Calculated properties

Calculations on B substituting for Si at the Σ3 (112)[1-10] symmetric tilt grain boundary in fluorite CoSi2 (GB solute coverage = 0.96 atoms nm⁻²) with DFT (r2SCAN) (remark: not checked against measurements) yield a ΔE_seg, most stable site, referenced to the like site in bulk CoSi₂ (negative for binding) of -0.94 eV.